DFT results

CoTl2I4 (P2_1/m) by r2SCAN+U+rVV10 => maximum spin moment within an atomic sphere 2.57 μB
Hf2N2S (P-3m1) by DFT-r2SCAN => closest Hf–N contact distance 2.11 angstrom, closest Hf–S contact distance 2.81 angstrom
NH4Ho(SO4)2·H2O (P2_1/c) by DFT-r2SCAN => S 3p PDOS per atom integrated over occupied states 1.2, occupied S 3p band center relative to the valence band maximum -5.96 eV, O 2p PDOS per atom integrated over occupied states 4.9, occupied O 2p band center relative to the valence band maximum -2.82 eV
Sn7Fe5 (I4mm) by DFT-r2SCAN => volume per atom 19.5 Å^3/atom
Cu2InSnS4 (I-42m) by DFT-r2SCAN => volume per atom 22.1 Å^3/atom
MoRh4Ir (Cmmm) by DFT-r2SCAN => g(EF) 0.77 per eV per atom
LiGeVO5 (P2_1/m) by DFT-r2SCAN => density-of-states mass of conduction electrons 9.0 m0, electron effective density of states (Nc) at 300 K 6.7e+20 per cm³, spacing of the two lowest CBs 0.00 eV, mh 2.3 m0, valence band DOS mass 2.9 m0, effective density of states in the valence band at 300 K 1.3e+20 per cm³
Ga2Ag5Mg5 (C2/m) by DFT-r2SCAN => bare Drude plasma energy 6.21 eV, lowest principal unscreened plasma frequency 5.57 eV, first (lowest) plasmon energy 9.85 eV, −ε1/ε2 at 633 nm 0.87, solar-weighted absorptance of an optically thick sample 23 %, visible transmittance T_vis at a film thickness of 10 nm 19 %
Zn4Ag2Zr3 (P-3m1) by DFT-r2SCAN => real part of the dielectric constant at a wavelength of 633 nm 0.80, absorptive part ε2 of the complex permittivity for 633 nm light 20
SnCaBa2Se4 (P2/m) by r2SCAN+rVV10 => hole effective mass at 6° from the c* axis 0.44 m0, mh* along b 0.92 m0, hole band mass in a direction inclined at 6° to [100] 1.0 m0
Ca5LaAg6 (Cmmm) by DFT-r2SCAN => ρλ along the worst axis 16.7 ×10⁻¹⁶ Ω m²
Ta3Ti (P4/mmm) by DFT-r2SCAN => net spin moment 0.00 μB per atom
Sr2SiS8O28 (P2_1/c) by DFT-r2SCAN => average electron effective mass 0.78 m0
Hg2MgTl3F9 (P-3m1) by DFT-r2SCAN => mh (∥ ab) 4.2 m0, c-axis hole effective mass 13 m0
La2SiBC (P2_1/m) by DFT-r2SCAN => La 5d PDOS per atom integrated over occupied states 2.0, DOS-weighted average of E − EF over occupied La 5d states -2.51 eV, La 4f PDOS per atom integrated over occupied states 0.2, DOS-weighted average of E − EF over occupied La 4f states -1.87 eV, Si 3p PDOS per atom integrated over occupied states 2.8, DOS-weighted average of E − EF over occupied Si 3p states -2.34 eV
Th3CmO8 (R-3m) by DFT-r2SCAN => R(450 nm) 14 %, R(550 nm) 13 %, R(633 nm) 14 %, R(650 nm) 14 %